Computed values

compound; functional; Hf-Cl distance to the leaving ligand in the reactant [Å]; total Wiberg-Mayer bond order to the leaving ligand; relaxed force constant of the bond that breaks [N/m]; Bader charge on the leaving ligand in the reactant [e]; electronic dissociation energy to unrelaxed fragments [kJ/mol]
the gas-phase reaction HfEtCl3 → HfEtCl2 + Cl; PBE0-D3(BJ); 2.317; 1.05; 245; -0.63; 548